Computed values

1. zinc-blende GeSi in F-43m, substitutional C on the Ge site, ordered model, charge q = 0, n_def = 1×10²⁰ cm⁻³: PBEsol (partly with r2SCAN force constants) + T-matrix and Boltzmann transport (remark: the same calculation in r2SCAN missed its lab check; the real, disordered material conducts heat much less well) κL (300 K, defect mass perturbation only) 74.9 W m-1 K-1, LTC at room temperature with the defect modelled solely by changes in interatomic force constants 78.1 W m-1 K-1
2. 3C-silicon carbide, substitutional Al on the Si site, N_defect = 1e20 cm^-3, charge state -1, free-carrier scattering omitted: r2SCAN + T-matrix and Boltzmann transport (remark: this method missed its lab check on dopants that give free carriers; the defect's scattering is probably a little low) κph at room temperature for a 20 nm phonon-boundary scattering length 36.1 W m-1 K-1, κph at room temperature for a 100 nm phonon-boundary scattering length 102 W m-1 K-1, κph at room temperature for a 1000 nm phonon-boundary scattering length 236 W m-1 K-1
3. sapphire (alumina), substitutional Ca on the Al site, direction-averaged, defect charge -1, carrier-phonon scattering not included: r2SCAN + T-matrix and Boltzmann transport (remark: this method missed its lab check on dopants that give free carriers; the defect's scattering is probably a little low) κ_lat(300 K) at a defect concentration of 1×10¹⁷ cm⁻³ 39.5 W m-1 K-1, lattice thermal conductivity κL (300 K, 1e18 defects/cm³) 39.4 W m-1 K-1, κL at room temperature with 1 × 10¹⁹ defects/cm³ 38.2 W m-1 K-1, lattice contribution to the thermal conductivity at room temperature with 1 × 10²⁰ defects per cm³ 31.6 W m-1 K-1, lattice part of the thermal conductivity at room temperature with 1 × 10²¹ defects per cm³ 17.9 W m-1 K-1
4. ZnInGaO4 (indium gallium zinc oxide) in R3m, substitutional Al on the In site, ordered structure, neutral defect, directionally averaged: r2SCAN + T-matrix and Boltzmann transport (remark: this method missed its lab check; the real, disordered material conducts heat much less well) κ_lat(300 K) at a defect concentration of 1×10¹⁷ cm⁻³ 24.8 W m-1 K-1, lattice thermal conductivity κL (300 K, 1e18 defects/cm³) 24.7 W m-1 K-1, κL at room temperature with 1 × 10¹⁹ defects/cm³ 24.5 W m-1 K-1, lattice contribution to the thermal conductivity at room temperature with 1 × 10²⁰ defects per cm³ 22.9 W m-1 K-1, lattice part of the thermal conductivity at room temperature with 1 × 10²¹ defects per cm³ 16.0 W m-1 K-1
5. monoclinic hafnium oxide, substitutional C on the Hf site, C shifted off its lattice site (interstitial-like, adjacent vacancy), net defect charge -4, no phonon scattering by carriers, direction-averaged: HSE06 (partly with r2SCAN force constants) + T-matrix and Boltzmann transport (remark: the same calculation in r2SCAN missed its lab check on dopants that give free carriers; the defect's scattering is probably a little low; the host's anharmonic force constants fit less well than usual) κ_lat(300 K) at a defect concentration of 1×10¹⁷ cm⁻³ 13.0 W m-1 K-1, lattice thermal conductivity κL (300 K, 1e18 defects/cm³) 13.0 W m-1 K-1, κL at room temperature with 1 × 10¹⁹ defects/cm³ 12.2 W m-1 K-1, lattice contribution to the thermal conductivity at room temperature with 1 × 10²⁰ defects per cm³ 8.54 W m-1 K-1, lattice part of the thermal conductivity at room temperature with 1 × 10²¹ defects per cm³ 3.72 W m-1 K-1
6. C (carbon) in Fd-3m, N at a substitutional site, N_defect = 1e20 cm^-3, charge state +1, free-carrier scattering omitted: PBEsol (partly with r2SCAN force constants) + T-matrix and Boltzmann transport (remark: the same calculation in r2SCAN missed its lab check on dopants that give free carriers) κph at room temperature for a 20 nm phonon-boundary scattering length 76.6 W m-1 K-1, κph at room temperature for a 100 nm phonon-boundary scattering length 289 W m-1 K-1, κph at room temperature for a 1000 nm phonon-boundary scattering length 985 W m-1 K-1
7. wurtzite GaN in P63mc, Br on N's site, charge +2, no free-carrier scattering, 1e20 defects/cm³, averaged over directions: HSE06 (partly with r2SCAN force constants) + T-matrix and Boltzmann transport (remark: the same calculation in r2SCAN missed its lab check on dopants that give free carriers) κL (300 K, defect mass perturbation only) 165 W m-1 K-1
8. zinc-blende InP in F-43m, O on P's site, neutral, 1 unpaired electron, 1e20 defects/cm³: PBEsol (partly with r2SCAN force constants) + T-matrix and Boltzmann transport (remark: the same calculation in r2SCAN missed its lab check; leaves out scattering by the defect's spin or reorientation) κph at room temperature for a 20 nm phonon-boundary scattering length 4.09 W m-1 K-1, κph at room temperature for a 100 nm phonon-boundary scattering length 9.79 W m-1 K-1, κph at room temperature for a 1000 nm phonon-boundary scattering length 21.7 W m-1 K-1
9. monoclinic gallium oxide, substitutional Cu on the Ga site, octahedral Ga site, neutral, 2 unpaired electrons, 1e20 defects/cm³, axes b < c < a: r2SCAN + T-matrix and Boltzmann transport (remark: this method missed its lab check; leaves out scattering by the defect's spin or reorientation) lattice thermal conductivity κ_lat in the [100] direction at room temperature 14.0 W m-1 K-1, b-axis lattice thermal conductivity κ_lat at room temperature 22.7 W m-1 K-1, lattice thermal conductivity perpendicular to the ab plane at room temperature 18.1 W m-1 K-1
10. AlN (aluminum nitride), substitutional Au on the Al site, N_defect = 1e20 cm^-3, charge state -2, free-carrier scattering omitted: HSE06 (partly with r2SCAN force constants) + T-matrix and Boltzmann transport (remark: the same calculation in r2SCAN missed its lab check on dopants that give free carriers; the defect's scattering is probably a little low; may not be converged in the phonon mesh; from a small supercell, whose images affect the defect strongly) κL (⊥ c, 300 K) 118 W m-1 K-1, phonon thermal conductivity parallel to the c-axis at room temperature 114 W m-1 K-1
11. cubic boron nitride, substitutional As on the B site, 1 × 10²⁰ cm⁻³ defects in the +1 charge state, 1 unpaired electron each, excluding scattering by free carriers: r2SCAN + T-matrix and Boltzmann transport (remark: this method missed its lab check on dopants that give free carriers; the defect's scattering is probably a little low; leaves out scattering by the defect's spin or reorientation) LTC at room temperature with the defect modelled solely by changes in interatomic force constants 457 W m-1 K-1